Simulation summary

1. Hf2Sn6PS15 [#8], dopants far apart: DFT-r2SCAN net spin moment of the cell 2 μB, largest spin moment on one atom 0.465 μB, interaction energy of the pair (negative for attraction) 0.254 eV
2. Sr2NCl [#166], neutral V_Sr, (0001)-oriented, in-plane biaxial strain of +1%, supercell size 28 atoms: DFT-PBEsol net spin moment of the cell 1.999 μB, largest spin moment on one atom 0.356 μB
3. HfZr3O8 [P-4m2], Nb substituting for Zr (site 1 of 2), 1 in 12: PW91 net spin moment of the cell 1 μB, largest spin moment on one atom 0.743 μB
4. MoPO5 [#85], neutral V_O (1-fold site), supercell of 28 atoms: DFT-PBEsol net spin moment of the cell 6.002 μB, largest spin moment on one atom 1.977 μB
5. Li2GeO3 [Cmc21], Cl substituting for O (4-fold site), 1 in 18: DFT-PBE net spin moment of the cell 0.982 μB, largest spin moment on one atom 0.128 μB
6. GaSe, As_Se in a sheet, 1 in every 18 substituted: DFT-r2SCAN net spin moment of the cell 1 μB, largest spin moment on one atom 0.190 μB
7. InGaP2 [#156], neutral V_P (site 1 of 6), supercell of 36 atoms: PBE+D4 (remark: doubtful) net spin moment of the cell 0.431 μB, largest spin moment on one atom 0.101 μB
8. stishovite (SiO2) [P42/mnm], neutral Si vacancy, 24-atom cell: DFT-PBE (remark: doubtful: the moment doesn't fit the electron count, so bands are partly filled on this k-mesh) net spin moment of the cell 3.122 μB, largest spin moment on one atom 0.449 μB
9. InScN2 [#8], neutral V_N (site 3 of 6), supercell of 36 atoms: r²SCAN+D3(BJ)-ATM net spin moment of the cell 1 μB, largest spin moment on one atom 0.073 μB
10. cubic BaZrO3 [Pm-3m], neutral Ba vacancy, 40-atom cell: DFT-PBEsol (remark: doubtful: the moment doesn't fit the electron count, so bands are partly filled on this k-mesh) net spin moment of the cell 0.657 μB, largest spin moment on one atom 0.033 μB
11. Ba3SrMo4O16 [P1], F substituting for O (site 16 of 16), 1 in 32: DFT-r2SCAN net spin moment of the cell 1 μB
12. CdZn5O6 [#156], P_O (site 4 of 6), 16.7% P-doped: DFT-r2SCAN (remark: doubtful) net spin moment of the cell 0.210 μB, largest spin moment on one atom 0.097 μB
13. Ba2ZrSnO6 [#225], Al_Sn, 1 in every 4 substituted: DFT-PBEsol (remark: doubtful) net spin moment of the cell 0.310 μB, largest spin moment on one atom 0.021 μB
14. Li2TaNbO6 [#146], neutral V_Ta, supercell of 40 atoms: DFT-PBEsol net spin moment of the cell 5 μB, largest spin moment on one atom 1.029 μB
15. HfZrGe2O8 [#82], Ga_Ge (site 2 of 2), 1 in every 4 substituted: DFT-PBEsol (remark: doubtful) net spin moment of the cell 0.001 μB, largest spin moment on one atom 0.000 μB
16. beta-Si3N4, C_N (site 1 of 2), 12.5% C-doped: DFT-r2SCAN (remark: doubtful) net spin moment of the cell 0.111 μB, largest spin moment on one atom 0.032 μB
17. Mg5ZnO6 [#65], neutral V_Mg (site 3 of 3), supercell of 24 atoms: DFT-PBEsol (remark: doubtful: the moment doesn't fit the electron count, so bands are partly filled on this k-mesh) net spin moment of the cell 1.874 μB, largest spin moment on one atom 0.199 μB
18. Mn2TiSnO6 [#146], Sc_Ti, 1 in every 4 substituted: DFT-PBE net spin moment of the cell 0.982 μB, largest spin moment on one atom 4.034 μB
19. MgV2O6 [C2/m], neutral O vacancy (5-fold site), 27-atom cell: DFT-PBEsol net spin moment of the cell 2 μB, largest spin moment on one atom 0.842 μB
20. Sc2Ge2Te5 [P-3m1], Sb substituting for Te (next to 3 Sc), 1 in 20: rev-vdW-DF2 (remark: doubtful) net spin moment of the cell 0.338 μB, largest spin moment on one atom 0.060 μB
21. MgCd2O3 [#164], neutral V_Mg, supercell of 24 atoms: DFT-PBE net spin moment of the cell 2 μB, largest spin moment on one atom 0.204 μB
22. CsAlO2 [Fd-3m], neutral Al vacancy, 32-atom cell: DFT-PBE (remark: doubtful) net spin moment of the cell 3 μB
23. NaReO4 [#15], neutral H_i, supercell of 24 atoms: DFT-PBE net spin moment of the cell 1 μB, largest spin moment on one atom 0.672 μB
24. β-Sn3N4, neutral Li_i, supercell of 28 atoms: DFT-HSE06 (remark: doubtful) net spin moment of the cell 0.000 μB, largest spin moment on one atom 0.000 μB